hexagonal CdS by CHGNet 0.3.0+D3(BJ) (machine-learned potential) => lowest optical phonon at the zone centre (negative if imaginary) 63.33 cm⁻¹
Ru2Co2NiSi10 [Cm, monoclinic] by BLYP (remark: doubtful: it includes the strain energy of another functional's geometry) => formation energy -0.1 eV/atom
cubic SrZrO3 by GW (G0W0@LDA) => calculated smallest direct gap 5.442 eV
ordered PtGe0.25Si0.75 [Pm, monoclinic], (010) plane strained biaxially by -0.5% by PW91 => calculated band gap 0.0 eV
PbSn2Se3 [P-3m1, trigonal] by DFT-PBEsol => lattice constant a 4.237 Å, lattice constant c 10.41 Å, density 6.994 g/cm³, mean distance to the nearest neighbour 2.987 Å, shortest distance from Se to its first shell of neighbours 2.975 Å, longest distance from Se to its first shell of neighbours 3.043 Å
CsCl-type LaAg by PW91 => density of states within about 0.2 eV of the Fermi level 1.073 states/eV per atom, mean Fermi velocity 4.483 10⁵ m/s
HfCoNiSi2 [Cccm, orthorhombic] by DFT-PBEsol => density of states within about 0.4 eV of the Fermi level 0.586 states/eV per atom
BaMn5O7 [P63mc] by DFT-r2SCAN => largest spin moment on one atom 4.350 μB